First-principles data

| compound | case | functional | remark | result |
|---|---|---|---|---|
| layered hexagonal GaN doped with 25 cat% Nd, held flat | relaxed lattice parameters and positions (zero stress), one Ga36Nd12N48 SQS, no configurational averaging | HSE06 on r2SCAN+rVV10 geometries | this method missed its lab check; 4f levels left out | calculated band gap (counting any defect levels) 1.98 eV |
| heterobilayer of SnSSe over SnS2, stacked AbC BaC, with atomic planes S, Sn, Se from the bottom up in the upper layer | bottom-up stacking notation, uppercase anions, strained into a commensurate 1×1 cell | rev-vdW-DF2 with spin-orbit coupling | not checked against measurements | calculated band gap 0.62 eV |
| perovskite BaTiO3 with 1 Na for Ba and 1 Nb for Ti in 8 formula units | one quasi-random cell, stress-free, space group R3m | DD-PBE0 on r2SCAN+rVV10 geometries | not checked against measurements | calculated band gap 3.63 eV |
| ZrO2 in the tetragonal P42/nmc phase with 3.12% germanium and 3.12% cerium substitution on the cation sublattice | relaxed lattice parameters and positions (zero stress), one Zr30GeCeO64 SQS, no configurational averaging | HSE06 on r2SCAN+rVV10 geometries | not checked against measurements | calculated band gap (counting any defect levels) 4.22 eV |
| layered hexagonal (held flat) GaN with Zn on 25% of the cation sites and Ge on 25% of the cation sites | stress-free, one quasi-random Ga24Zn12Ge12N48 cell | HSE06 on r2SCAN+rVV10 geometries | this method missed its lab check | calculated band gap (counting any defect levels) 1.64 eV |
| a bilayer of GaSe-type Ga2SSe (S-Ga-Ga-Se from the bottom) in AbbA CbbC stacking | sites lettered from the bottom, anions in capitals | HSE06 on r2SCAN+rVV10 geometries | not checked against measurements | calculated band gap 2.61 eV |
| BaZrO3 perovskite (2 Al_Zr + 1 O vacancy per 8 f.u.) | putative ground state (lowest found), stress-free, Amm2 | HSE06 on r2SCAN+rVV10 geometries | not checked against measurements; its symmetry isn't settled | calculated band gap 4.49 eV |
| Na and B co-doped wurtzite ZnO (25% and 25% of cation sites, respectively) | relaxed lattice parameters and positions (zero stress), one Zn24Na12B12O48 SQS, no configurational averaging | DFT (LDA) | the same calculation in HSE06 missed its lab check | calculated band gap (counting any defect levels) 1.56 eV |
| w-ZnS:Ca with Ca at 4.17% of cation sites | relaxed lattice parameters and positions (zero stress), one Zn46Ca2S48 SQS, no configurational averaging | HSE06 on r2SCAN+rVV10 geometries | this method missed its lab check | calculated band gap (counting any defect levels) 3.49 eV |
| bilayer of GaSe-type GaInS2 (S-Ga-In-S from the bottom) on HfSe2 in AbC AccA stacking | bottom-up stacking notation, uppercase anions, strained into a commensurate 1×1 cell | r2SCAN+rVV10 | not checked against measurements | calculated band gap 0.85 eV |
| monoclinic (P21/c) Hf0.5Zr0.5O2 with Y on 12.5% of the cation sites and W on 6.25% of the cation sites | stress-free, one quasi-random Hf13Zr13Y4W2O64 cell | HSE06 on r2SCAN+rVV10 geometries | not checked against measurements | calculated band gap (counting any defect levels) 3.83 eV |
| lanthanum and tantalum co-doped o-HfO2 (Pbcn), dopant contents 6.25% La and 6.25% Ta of cation sites | on a (001) polar-phase template at -2% epitaxial strain, in its own energetically favored orientation, one Hf28La2Ta2O64 quasirandom configuration | HSE06 on r2SCAN+rVV10 geometries | not checked against measurements | calculated band gap (counting any defect levels) 5.78 eV |